Computed values

Compound; Space group; Case; Method; Remark; Result
beta-Si3N4; P63/m; Se on N's site, charge +2, spin 1/2, on the N site with 3 Si at a mean 1.73 Å, about C3h symmetry, nucleus: N with 3 Si at 1.73 Å, 5.76 Å from the atom with the most spin, mean of 2 alike; r2SCAN on HSE06 geometries; in a test radical the isotropic part was over 25% off the all-electron value; "isotropic ¹⁴N hfcc 1.20 MHz; dipolar hyperfine coupling T of ¹⁴N (A∥ = A_iso + 2T) 0.93 MHz"
IGZO; P2/m, no. 10; missing indium atom neighboring nitrogen substituting for oxygen (VIn–NO), Ga and Zn ordered in rows, charge +1, spin 1/2, on the In site with 6 O at a mean 2.19 Å and the O site with 1 Ga and 3 In at a mean 2.15 Å, about C1 symmetry, nucleus: N with 2 O at 1.37 to 1.38 Å, part of the defect and with the most spin; DD-PBE0 on HSE06 geometries; -; "isotropic ¹⁴N hfcc 44.4 MHz; dipolar hyperfine coupling T of ¹⁴N (A∥ = A_iso + 2T) 43.4 MHz; quadrupolar coupling constant C_Q for nitrogen-14 5.12 MHz; N↑ − N↓ in the atom's Voronoi cell 0.711 electrons"
wurtzite gallium nitride; P6₃mc, no. 186; cadmium substituting for gallium neighboring boron substituting for gallium (CdGa–BGa), charge 0, spin 1/2, about C1 symmetry, nucleus: N with 1 B at 1.61 Å, 2 Ga at 2.03 to 2.04 Å and 1 Cd at 2.35 Å, with the most spin; PBEsol on HSE06 geometries; -; "isotropic ¹⁴N hfcc 12.6 MHz; dipolar hyperfine coupling T of ¹⁴N (A∥ = A_iso + 2T) 17.2 MHz; quadrupolar coupling constant C_Q for nitrogen-14 1.60 MHz; N↑ − N↓ in the atom's Voronoi cell 0.363 electrons"
wurtzite AlN; P63mc; Mg on Al's site next to Sc on Al's site, charge 0, spin 1/2, about Cs symmetry, nucleus: N with 3 Al at 1.90 to 1.91 Å and 1 Mg at 2.21 Å, with the most spin; DD-PBE0 on HSE06 geometries; -; "isotropic ¹⁴N hfcc 16.0 MHz; dipolar hyperfine coupling T of ¹⁴N (A∥ = A_iso + 2T) 30.6 MHz; quadrupolar coupling constant C_Q for nitrogen-14 5.01 MHz; N↑ − N↓ in the atom's Voronoi cell 0.641 electrons"
h-BN; P63/mmc; Al on B's site next to O on N's site, at the measured lattice, charge 0, spin 1/2, about Cs symmetry, nucleus: N with 3 B at 1.44 to 1.47 Å, 1.47 Å from the atom with the most spin, mean of 2 alike; HSE06 hybrid DFT; -; "isotropic ¹⁴N hfcc 10.7 MHz; dipolar hyperfine coupling T of ¹⁴N (A∥ = A_iso + 2T) 2.74 MHz; quadrupolar coupling constant C_Q for nitrogen-14 -0.54 MHz; quadrupole asymmetry parameter 0.80; N↑ − N↓ in the atom's Voronoi cell 0.055 electrons; s-orbital spin population in the atom's PAW sphere 0.004 electrons"
HfZrO4; Pc; F on O's site next to N on O's site, polar orthorhombic phase, Hf and Zr in alternate (001) planes, charge -1, spin 1/2, on the O site with 1 Hf and 2 Zr at a mean 2.11 Å and the O site with 2 Hf and 2 Zr at a mean 2.19 Å, about C1 symmetry, nucleus: N with 2 Zr at 2.09 to 2.21 Å and 2 Hf at 2.11 to 2.17 Å, part of the defect, 4.65 Å from the atom with the most spin; PBEsol on HSE06 geometries; -; "isotropic ¹⁴N hfcc -0.04 MHz; dipolar hyperfine coupling T of ¹⁴N (A∥ = A_iso + 2T) 0.03 MHz; quadrupolar coupling constant C_Q for nitrogen-14 0.64 MHz; N↑ − N↓ in the atom's Voronoi cell 0.000 electrons"
carbon; Fd3̄m, no. 227; substitutional oxygen neighboring substitutional nitrogen (OC–NC), charge 0, spin 1/2, about Cs symmetry, nucleus: N with 3 C at 1.44 to 1.46 Å, part of the defect, 2.98 Å from the atom with the most spin; DD-PBE0 on HSE06 geometries; -; "isotropic ¹⁴N hfcc 3.52 MHz; dipolar hyperfine coupling T of ¹⁴N (A∥ = A_iso + 2T) 0.46 MHz; quadrupolar coupling constant C_Q for nitrogen-14 -8.05 MHz; N↑ − N↓ in the atom's Voronoi cell 0.006 electrons"
bixbyite yttrium oxide; -; nitrogen substituting for oxygen neighboring nitrogen substituting for oxygen (NO–NO), charge +1, spin 1/2, about C2 symmetry, nucleus: N with 1 N at 1.38 Å and 3 Y at 2.27 to 2.48 Å, part of the defect and with the most spin, mean of 2 alike; HSE06 hybrid DFT; -; "isotropic ¹⁴N hfcc 12.9 MHz; dipolar hyperfine coupling T of ¹⁴N (A∥ = A_iso + 2T) 21.8 MHz; quadrupolar coupling constant C_Q for nitrogen-14 -4.29 MHz; quadrupole asymmetry parameter 0.43; N↑ − N↓ in the atom's Voronoi cell 0.445 electrons; s-orbital spin population in the atom's PAW sphere 0.010 electrons"